TASK on r2SCAN+rVV10 geometries gives the Mo(110)/w-Al₀.₆₇Sc₀.₃₃N(0001)/Mo(110) capacitor in short circuit (8 cation planes thick, ordered alloy with zigzag chains of the rarer cation, bcc Mo strained to fit the film, abrupt single-domain model, with Al in place of the metal of the electrode's first plane at its top interface, polarized away from the top interface) (remark: not checked against measurements; an electrode reconstructed) a top-interface electron barrier change from the unmodified interface of -0.34 eV.